Simulation summary

Task: estimate the r²SCAN result for a Ga atom (bonded to 5 O at 1.83 to 2.16 Å) in amorphous Ga2O3 (defect-free, quenched sample 4) (remark: such values missed their lab check; a learned potential made the glass).
Answer: quadrupole coupling C_Q of ⁷¹Ga -20.7 MHz and field-gradient asymmetry η 0.83

Task: estimate the HSE06 on r2SCAN geometries result for a Ga atom (bonded to 6 O; 3.60 Å from the defect) at interstitial H (charge +1; as a hydroxyl; nearest metals Ga at 2.4 Å, In at 2.5 Å, Ga at 2.6 Å, In at 2.7 Å and Ga at 2.8 Å) in amorphous In-Ga-O with In:Ga = 1:2 (remark: such values missed their lab check; a learned potential made the glass).
Answer: quadrupole coupling C_Q of ⁷¹Ga -26.6 MHz

Q: What does HSE06 on r2SCAN geometries give for a Ga atom (neighbours O at 1.85, 1.86, 2.02 and 2.09 Å; H at 1.72 Å; nearest metal Zn at 2.91 Å; 1.72 Å from the defect) at interstitial H (charge -1; as H on metal; nearest metals Ga at 1.7 Å, Zn at 1.7 Å, Zn at 3.4 Å, In at 3.6 Å and Zn at 3.6 Å) in low-density amorphous structure of InGaZnO4 at 4.75 grams per cubic centimetre (remark: such values missed their lab check; a learned potential made the glass; usually not the lowest form at this charge)?
A: The quadrupole coupling C_Q of ⁷¹Ga is -30.4 MHz and the field-gradient asymmetry η is 0.25.

Q: What does r2SCAN with semicore states give for a Ga atom (bonded to 4 O at 1.80 to 1.93 Å) in amorphous indium gallium zinc oxide with an atomic ratio of In:Ga:Zn = 1:3:2 (defect-free, melt-quenched sample 2) (remark: such values missed their lab check; a learned potential made the glass)?
A: The quadrupole coupling C_Q of ⁷¹Ga is 30.0 MHz.

Task: estimate the HSE06 on r2SCAN geometries result for a Ga atom (with a share of the trapped electrons; neighbours O at 1.84, 1.96 and 2.04 Å; nearest metal In at 2.66 Å; 1.62 Å from the defect) at an O vacancy holding one H (charge -1; as H on metal; the missing O was bonded to 3 In and 1 Zn; nearest metals Ga at 1.6 Å, In at 1.7 Å, In at 2.4 Å, Zn at 3.0 Å and In at 3.6 Å) in amorphous indium gallium zinc oxide with an atomic ratio of In:Ga:Zn = 2:1:1 (remark: such values missed their lab check; a learned potential made the glass; metals trap two of the electrons, and in HSE06 such forms are almost never as stable as charge +1).
Answer: quadrupole coupling C_Q of ⁷¹Ga -26.5 MHz and field-gradient asymmetry η 0.78

Task: estimate the r2SCAN with semicore states result for a Ga atom (bonded to 4 O at 1.80 to 1.94 Å) in amorphous indium gallium zinc oxide with an atomic ratio of In:Ga:Zn = 1:4:1 (defect-free, melt-quenched sample 1) (remark: such values missed their lab check; a learned potential made the glass).
Answer: quadrupole coupling C_Q of ⁷¹Ga 19.9 MHz

Task: estimate the r²SCAN result for a Ga atom (bonded to 4 O; 3.43 Å from the defect) at interstitial H (charge -1; as H on metal; nearest metals In at 2.0 Å, In at 2.1 Å, In at 2.3 Å, Zn at 2.8 Å and Ga at 3.4 Å) in amorphous indium gallium zinc oxide with an atomic ratio of In:Ga:Zn = 5:1:3 (remark: such values missed their lab check; a learned potential made the glass; usually not the lowest form at this charge; the sign means little, as η is near 1).
Answer: quadrupole coupling C_Q of ⁷¹Ga 10.5 MHz and field-gradient asymmetry η 0.99

Q: What does LAK on r2SCAN geometries give for a Ga atom (bonded to 4 O; to 5 O without the defect; 2.39 Å from the defect) at an O vacancy holding one H (charge +1; as H on metal; the missing O was bonded to 3 Ga; nearest metals Ga at 1.8 Å, Ga at 2.2 Å, Ga at 2.4 Å, Ga at 3.3 Å and Ga at 3.5 Å) in amorphous Ga-Zn oxide (Ga:Zn = 5:1) (remark: such values missed their lab check; a learned potential made the glass)?
A: The quadrupole coupling C_Q of ⁷¹Ga is 38.3 MHz.

Q: What does r²SCAN give for a Ga atom (neighbours O at 1.84, 1.87 and 1.91 Å; H at 1.57 Å; nearest metal Ga at 2.98 Å; 1.57 Å from the defect) at interstitial H (charge -1; as H on metal; nearest metals Ga at 1.6 Å, In at 2.4 Å, Zn at 2.9 Å, Ga at 2.9 Å and Ga at 3.0 Å) in amorphous In-Ga-Zn oxide (In:Ga:Zn = 1:3:6) (remark: such values missed their lab check; a learned potential made the glass; usually not the lowest form at this charge)?
A: The quadrupole coupling C_Q of ⁷¹Ga is 19.4 MHz and the field-gradient asymmetry η is 0.72.

Task: estimate the LAK on r2SCAN geometries result for a Ga atom (bonded to 5 O at 1.90 to 2.02 Å) in amorphous indium gallium zinc oxide with an atomic ratio of In:Ga:Zn = 3:1:2 (defect-free, melt-quenched sample 2) (remark: such values missed their lab check; a learned potential made the glass).
Answer: quadrupole coupling C_Q of ⁷¹Ga 12.7 MHz

Q: What does LAK on r2SCAN geometries give for a Ga atom (bonded to 5 O; 3.94 Å from the defect) at interstitial H (charge -1; as H on metal; nearest metals Zn at 1.7 Å, In at 2.0 Å, In at 2.6 Å, Zn at 3.0 Å and Ga at 3.1 Å) in amorphous indium gallium zinc oxide with an atomic ratio of In:Ga:Zn = 1:2:1 (remark: such values missed their lab check; a learned potential made the glass; usually not the lowest form at this charge)?
A: The quadrupole coupling C_Q of ⁷¹Ga is -24.8 MHz.

Q: What does r²SCAN give for a Ga atom (bonded to 4 O; 3.84 Å from the defect) at interstitial H (charge +1; as a hydroxyl; nearest metals Ga at 2.4 Å, Zn at 2.5 Å, Zn at 2.5 Å, Zn at 2.6 Å and Zn at 2.8 Å) in amorphous Ga-Zn-O with Ga:Zn = 1:2 (remark: such values missed their lab check; a learned potential made the glass; includes a lasting rearrangement of the glass)?
A: The quadrupole coupling C_Q of ⁷¹Ga is 8.6 MHz and the field-gradient asymmetry η is 0.40.

Task: estimate the LAK on r2SCAN geometries result for a Ga atom (bonded to 4 O; 3.15 Å from the defect) at an O vacancy (charge +2; the missing O was bonded to 2 In and 2 Ga; nearest metals Ga at 2.0 Å, In at 2.4 Å, In at 3.0 Å, Ga at 3.1 Å and In at 3.3 Å) in amorphous In-Ga-O with In:Ga = 1:5 (remark: such values missed their lab check; a learned potential made the glass; includes a lasting rearrangement of the glass; the sign means little, as η is near 1).
Answer: quadrupole coupling C_Q of ⁷¹Ga 8.0 MHz

Q: What does r²SCAN give for a Ga atom (bonded to 5 O; 3.27 Å from the defect) at an O vacancy (charge 0; the missing O was bonded to 3 Ga; nearest metals Ga at 1.5 Å, Ga at 1.7 Å, Ga at 2.7 Å, Zn at 3.1 Å and Zn at 3.2 Å) in amorphous Ga-Zn oxide (Ga:Zn = 1:1) (remark: such values missed their lab check; a learned potential made the glass)?
A: The quadrupole coupling C_Q of ⁷¹Ga is -19.7 MHz and the field-gradient asymmetry η is 0.60.

Task: estimate the r²SCAN result for a Ga atom (bonded to 4 O; 2.69 Å from the defect) at interstitial H (charge -1; as H on metal; nearest metals In at 1.9 Å, In at 2.0 Å, In at 2.4 Å, Ga at 2.7 Å and Ga at 3.2 Å) in amorphous In-Ga-O with In:Ga = 2:1 (remark: such values missed their lab check; a learned potential made the glass; usually not the lowest form at this charge).
Answer: quadrupole coupling C_Q of ⁷¹Ga 21.5 MHz and field-gradient asymmetry η 0.31

Q: What does HSE06 on r2SCAN geometries give for a Ga atom (bonded to 4 O at 1.84 to 1.86 Å) in amorphous indium gallium zinc oxide with an atomic ratio of In:Ga:Zn = 4:2:3 (defect-free, melt-quenched sample 6) (remark: such values missed their lab check; a learned potential made the glass)?
A: The quadrupole coupling C_Q of ⁷¹Ga is 16.8 MHz.

Task: estimate the r²SCAN result for a Ga atom (bonded to 4 O; 3.28 Å from the defect) at interstitial H (charge -1; as H on metal; nearest metals In at 1.7 Å, Ga at 2.5 Å, Ga at 2.6 Å, Ga at 3.3 Å and Ga at 3.3 Å) in amorphous indium gallium zinc oxide with an atomic ratio of In:Ga:Zn = 2:2:1 (remark: such values missed their lab check; a learned potential made the glass; the structure isn't a minimum in HSE06; usually not the lowest form at this charge).
Answer: quadrupole coupling C_Q of ⁷¹Ga 17.9 MHz and field-gradient asymmetry η 0.73

Q: What does LAK on r2SCAN geometries give for a Ga atom (bonded to 5 O at 1.85 to 2.24 Å) in amorphous In-Ga-Zn oxide (In:Ga:Zn = 3:2:1) (defect-free, quenched sample 2) (remark: such values missed their lab check; a learned potential made the glass)?
A: The quadrupole coupling C_Q of ⁷¹Ga is -13.6 MHz.

Task: estimate the LAK on r2SCAN geometries result for a Ga atom (bonded to 4 O at 1.84 to 1.88 Å) in amorphous indium gallium zinc oxide with an atomic ratio of In:Ga:Zn = 2:1:2 (defect-free, melt-quenched sample 4) (remark: such values missed their lab check; a learned potential made the glass).
Answer: quadrupole coupling C_Q of ⁷¹Ga 24.1 MHz

Task: estimate the r²SCAN result for a Ga atom (bonded to 4 O at 1.80 to 1.90 Å) in amorphous In-Ga-O with In:Ga = 3:1 (defect-free, melt-quenched sample 3) (remark: such values missed their lab check; a learned potential made the glass).
Answer: quadrupole coupling C_Q of ⁷¹Ga 20.6 MHz and field-gradient asymmetry η 0.50

Q: What does HSE06 on r2SCAN geometries give for a Ga atom (bonded to 4 O; 2.48 Å from the defect) at interstitial H (charge -1; as a hydroxyl; nearest metals Zn at 2.4 Å, Zn at 2.5 Å, Ga at 2.5 Å, Ga at 2.8 Å and In at 3.2 Å) in amorphous In-Ga-Zn oxide (In:Ga:Zn = 1:1:4) (remark: such values missed their lab check; a learned potential made the glass; it may ionize in a larger cell; metals trap two of the electrons, and in HSE06 such forms are almost never as stable as charge +1; includes a lasting rearrangement of the glass)?
A: The quadrupole coupling C_Q of ⁷¹Ga is 19.5 MHz.

Q: What does HSE06 on r2SCAN geometries give for a Ga atom (bonded to 4 O; 3.59 Å from the defect) at an O vacancy (charge 0; the missing O was bonded to 3 In and 1 Zn; nearest metals In at 1.9 Å, In at 2.0 Å, In at 2.4 Å, Zn at 2.7 Å and Ga at 3.6 Å) in amorphous indium gallium zinc oxide with an atomic ratio of In:Ga:Zn = 4:1:1 (remark: such values missed their lab check; a learned potential made the glass; it may ionize in a larger cell)?
A: The quadrupole coupling C_Q of ⁷¹Ga is -13.5 MHz.